First-principles data

Al(CH3)Cl* → AlCl* + CH3* step on Al-terminated D0₂₃ ZrAl3(110) | optB88-vdW//rev-vdW-DF2 (remark: the same calculation in rev-vdW-DF2 missed its lab check; the top lies below the separated reactants or products) | reaction barrier measured from the adsorbed reactant: 0.42 eV
the reaction MoCl5* → MoCl4* + Cl* on Si-terminated Mo3Si(110) precovered with 8.9 Si per nm², 1.35 nm² cell | rev-vdW-DF2 (remark: this method missed its lab check on clean surfaces' barriers; it may split as it lands; further bonds break past the saddle) | reaction barrier measured from the adsorbed reactant: 0.34 eV
the reaction Zr(CH3O)(MeCp)2(CH3)* → Zr(cyclo[C(CH2)CHCHCHCH])(CH3O)(MeCp)(CH3)* + H* on Si-terminated ZrSi2(021) (axes c < a < b) | RPBE//rev-vdW-DF2 | reaction barrier measured from the adsorbed reactant: 1.73 eV | E_a,app (from the gas-phase reactant): 1.78 eV
the reaction SiH3CH3* → CH3* + SiH3* on Ni/Si-terminated NiSi(111) precovered with 2.6 Si per nm², 1.16 nm² cell | rev-vdW-DF2 (remark: this method missed its lab check on clean surfaces' barriers) | reaction barrier measured from the adsorbed reactant: 1.41 eV | reverse barrier referenced to the products adsorbed separately: 2.19 eV | E_a,app (from the gas-phase reactant): 1.10 eV